Simulation summary

Crystal; System; Theory; Remark; Intrinsic Ec from the steepest slope of the path (forward) [MV/cm]; Backward-switching intrinsic Ec, from the steepest gradient of the energy–polarization path [MV/cm]
Hf0.5Zr0.5O2 with tungsten on 12.5% of its cation sites and charge-compensating vacancies on 6.25% of its cation sites, in the polar orthorhombic Pca2_1 phase; unstressed, a single quasi-random Zr14Hf12W4O64 supercell, uniform P reversal in which polar and spacer layers trade places; DFT-PBEsol; "the same calculation in r2SCAN+rVV10 missed its lab check; the polar phase is strongly distorted; real films switch at far lower fields"; 10.9; 4.2
HfO2:Zr (Pca2₁, Zr on 25% of cation sites); unstressed, a single quasi-random Hf24Zr8O64 supercell, uniform P reversal in which polar and spacer layers trade places; r2SCAN+rVV10; "this method missed its lab check; another path to the same state is lower; real films switch at far lower fields"; 17.4; 17.3
polar o-phase HfO2 with Ce replacing 12.5% of the cations plane by plane, in adjacent cation planes normal to its a axis; Hf28Ce4O64 simulation cell under stress-free conditions, homogeneous 180° switching with the roles of the ferroelectric and spacer layers reversed; DFT-r2SCAN; "the same calculation in r2SCAN+rVV10 missed its lab check; another path to the same state is lower; real films switch at far lower fields"; 12.6; 12.6
(Mg, Zr)-codoped w-GaN with Mg on 16.7% and Zr on 16.7% of cation sites; 0 GPa, one Ga32Mg8Zr8N48 quasirandom supercell, spatially uniform +P to −P switching through P6_3/mmc; DFT (LDA); "the same calculation in r2SCAN+rVV10 missed its lab check; real films switch at far lower fields"; 20.7; 21.4
polar orthorhombic (Pca21) ZrO2 with Al on 6.25% of the cation sites and compensating vacancies on 1.56% of the O sites; (111) film at -1% biaxial strain, one quasi-random Zr30Al2O63 cell, uniform polarization reversal with the polar and spacer layers swapping roles; DFT-PBEsol; "the same calculation in r2SCAN+rVV10 missed its lab check; the polar phase is strongly distorted; real films switch at far lower fields"; 4.1; 2.1
polar orthorhombic Hf0.5Zr0.5O2 with both Si substitution (3.12% of cation sites) and uncompensated O-site vacancies (1.56% of O sites); unstressed, a single quasi-random Zr16Hf15SiO63 supercell, uniform P reversal in which polar and spacer layers trade places; DFT-PBEsol; "the same calculation in r2SCAN+rVV10 missed its lab check; real films switch at far lower fields"; 15.6; 18.1
polar orthorhombic (Pca21) Hf0.5Zr0.5O2 with Ga on 6.25% of the cation sites and compensating vacancies on 1.56% of the O sites; (001) film at -2% biaxial strain, one quasi-random Hf15Zr15Ga2O63 cell, uniform polarization reversal through the tetragonal structure; DFT (LDA); "the same calculation in r2SCAN+rVV10 missed its lab check; real films switch at far lower fields"; 11.1; 7.2
Sc-doped wurtzite GaN with Sc on 25% of cation sites; Ga36Sc12N48 SQS (one configuration), (0001) film strained biaxially by -3%, homogeneous +P to -P or reverse switching through the layered hexagonal structure; DFT (LDA); "the same calculation in r2SCAN+rVV10 missed its lab check; real films switch at far lower fields"; 46.0; 47.8
polar orthorhombic HfO2 (space group 29) with cation-site Sb at 18.8% and compensating O vacancies on 4.69% of the O sublattice; fully relaxed, one Hf26Sb6O61 SQS, uniform shift-across (SA) switching path through Pbcm, O passing through the cation planes; DFT-r2SCAN; "the same calculation in r2SCAN+rVV10 missed its lab check; real films switch at far lower fields"; 18.5; 14.0
polar orthorhombic (Pca21) ZrO2 with Gd on 6.25% of the cation sites and compensating vacancies on 1.56% of the O sites; (001) film at -1% biaxial strain, one quasi-random Zr30Gd2O63 cell, uniform polarization reversal through the tetragonal structure; r2SCAN+rVV10; "this method missed its lab check; real films switch at far lower fields"; 7.2; 5.3
polar orthorhombic (Pca21) HfO2; (101) film at +1% biaxial strain, uniform polarization reversal through the tetragonal structure; r2SCAN+rVV10; "this method missed its lab check; real films switch at far lower fields"; 18.7; 18.6
Mg-doped wurtzite ZnO with Mg on 16.7% of cation sites; Zn40Mg8O48 SQS (one configuration), (0001) film strained biaxially by -3%, homogeneous +P to -P or reverse switching through the layered hexagonal structure; DFT-PBEsol; "the same calculation in r2SCAN+rVV10 missed its lab check; real films switch at far lower fields"; 48.8; 47.2
polar orthorhombic (Pca21) ZrO2 with Ba on 3.12% of the cation sites and compensating vacancies on 1.56% of the O sites; (111) film at +3% biaxial strain, one quasi-random Zr31BaO63 cell, uniform polarization reversal with the polar and spacer layers swapping roles; DFT-PBEsol; "the same calculation in r2SCAN+rVV10 missed its lab check; real films switch at far lower fields"; 4.9; 4.1
Nb,N-codoped polar orthorhombic ZrO2 (Pca2₁) with Nb on 12.5% of cation sites and N on 6.25% of anion sites; fully relaxed, one Zr28Nb4O60N4 SQS, uniform shift-across (SA) switching path through Pbcm, O passing through the cation planes; DFT-r2SCAN; "the same calculation in r2SCAN+rVV10 missed its lab check; real films switch at far lower fields"; 13.0; 13.0
wurtzite GaN with Ca on 25% of the cation sites and Ta on 12.5% of the cation sites; stress-free, one quasi-random Ga30Ca12Ta6N48 cell, uniform polarization reversal through the layered hexagonal structure; DFT-r2SCAN; "the same calculation in r2SCAN+rVV10 missed its lab check; real films switch at far lower fields"; 23.2; 23.2
wurtzite AlN with Mg on 8.33% of the cation sites and Si on 8.33% of the cation sites; stress-free, one quasi-random Al40Mg4Si4N48 cell, uniform polarization reversal through the layered hexagonal structure; DFT-r2SCAN; "the same calculation in r2SCAN+rVV10 missed its lab check; real films switch at far lower fields"; 32.2; 32.6
Y-doped wurtzite Al0.75Sc0.25N with Y on 16.7% of cation sites; Al28Sc12Y8N48 SQS (one configuration), (0001) film strained biaxially by +2%, homogeneous +P to -P or reverse switching through the layered hexagonal structure; DFT-r2SCAN; "the same calculation in r2SCAN+rVV10 missed its lab check; real films switch at far lower fields"; 16.1; 16.6
polar orthorhombic (Pca21) Hf0.5Zr0.5O2 with Gd on 6.25% of the cation sites and F on 3.12% of the anion sites; stress-free, one quasi-random Hf15Zr15Gd2O62F2 cell, uniform polarization reversal through the tetragonal structure; DFT-r2SCAN; "the same calculation in r2SCAN+rVV10 missed its lab check; real films switch at far lower fields"; 12.3; 11.0
Mg-doped wurtzite ZnO with Mg on 66.7% of cation sites; Mg32Zn16O48 SQS (one configuration), (0001) film strained biaxially by +2%, homogeneous +P to -P or reverse switching through the layered hexagonal structure; DFT-PBEsol; "the same calculation in r2SCAN+rVV10 missed its lab check; real films switch at far lower fields"; 6.9; 7.0
wurtzite Al0.83Sc0.17N with Lu on 12.5% of the cation sites; stress-free, one quasi-random Al34Sc8Lu6N48 cell, uniform polarization reversal through the layered hexagonal structure; DFT-PBEsol; "the same calculation in r2SCAN+rVV10 missed its lab check; real films switch at far lower fields"; 12.8; 13.8
Gd,Nb-codoped polar orthorhombic HfO2 (Pca2₁) with 3.12% Gd and 3.12% Nb on the cation sites; fully relaxed, one Hf30GdNbO64 SQS, uniform shift-across (SA) switching path through Pbcm, O passing through the cation planes; r2SCAN+rVV10; "this method missed its lab check; real films switch at far lower fields"; 18.0; 18.4
HfO2:Ti (Pca2₁, Ti on 18.8% of cation sites); stress-free, single Hf26Ti6O64 special quasirandom structure, collective polarization reversal through the nonpolar tetragonal intermediate; DFT (LDA); "the same calculation in r2SCAN+rVV10 missed its lab check; the tetragonal structure is distorted; real films switch at far lower fields"; 17.6; 13.3
B-doped wurtzite AlN with B on 8.33% of cation sites; 0 GPa, one Al44B4N48 quasirandom supercell, spatially uniform +P to −P switching through P6_3/mmc; DFT-r2SCAN; "the same calculation in r2SCAN+rVV10 missed its lab check; real films switch at far lower fields"; 33.7; 33.6
HfO2:Ti (Pca2₁, Ti on 6.25% of cation sites); unstressed, a single quasi-random Hf30Ti2O64 supercell, uniform P reversal in which polar and spacer layers trade places; DFT-PBEsol; "the same calculation in r2SCAN+rVV10 missed its lab check; real films switch at far lower fields"; 13.1; 13.1
HfO2:Si (Pca2₁, Si on 6.25% of cation sites); film orientation (001), biaxial strain -1%, one Hf30Si2O64 SQS, switching path: uniform, via Pbcm, oxygen through the cation planes; DFT-r2SCAN; "the same calculation in r2SCAN+rVV10 missed its lab check; real films switch at far lower fields"; 26.7; 21.3
Y-doped wurtzite Al0.67Sc0.33N with Y on 16.7% of cation sites; 0 GPa, one Al24Sc16Y8N48 quasirandom supercell, spatially uniform +P to −P switching through P6_3/mmc; r2SCAN+rVV10; "this method missed its lab check; real films switch at far lower fields"; 11.4; 12.1
La,F-codoped polar orthorhombic Hf0.5Zr0.5O2 (Pca2₁) with La on 12.5% of cation sites and F on 6.25% of anion sites; fully relaxed, one Hf14Zr14La4O60F4 SQS, uniform shift-across (SA) switching path through Pbcm, O passing through the cation planes; DFT-r2SCAN; "the same calculation in r2SCAN+rVV10 missed its lab check; real films switch at far lower fields"; 16.1; 14.9
(Ca, Ge)-codoped w-GaN with Ca on 8.33% and Ge on 8.33% of cation sites; 0 GPa, one Ga40Ca4Ge4N48 quasirandom supercell, spatially uniform +P to −P switching through P6_3/mmc; DFT-r2SCAN; "the same calculation in r2SCAN+rVV10 missed its lab check; real films switch at far lower fields"; 41.7; 41.6
polar orthorhombic HfO2 (space group 29) with cation-site Al at 6.25% and compensating O vacancies on 1.56% of the O sublattice; biaxially strained (-3%) (001) film, single Hf30Al2O63 SQS, coherent polarization reversal by exchange of the polar and nonpolar spacer layers; DFT-PBEsol; "the same calculation in r2SCAN+rVV10 missed its lab check; real films switch at far lower fields"; 12.9; 10.0
polar orthorhombic (Pca21) Hf0.5Zr0.5O2 with Mg on 3.12% of the cation sites and compensating vacancies on 1.56% of the O sites; (001) film at -1% biaxial strain, one quasi-random Zr16Hf15MgO63 cell, uniform polarization reversal with oxygen crossing the cation planes, through Pbcm; DFT-r2SCAN; "the same calculation in r2SCAN+rVV10 missed its lab check; real films switch at far lower fields"; 17.0; 17.0
Gd-doped wurtzite Al0.75Sc0.25N with Gd on 4.17% of cation sites; 0 GPa, one Al34Sc12Gd2N48 quasirandom supercell, spatially uniform +P to −P switching through P6_3/mmc; DFT-PBEsol; "the same calculation in r2SCAN+rVV10 missed its lab check; real films switch at far lower fields"; 14.4; 13.9
(Mg, Nb)-codoped w-GaN with Mg on 16.7% and Nb on 8.33% of cation sites; 0 GPa, one Ga36Mg8Nb4N48 quasirandom supercell, spatially uniform +P to −P switching through P6_3/mmc; DFT-r2SCAN; "the same calculation in r2SCAN+rVV10 missed its lab check; real films switch at far lower fields"; 32.8; 30.9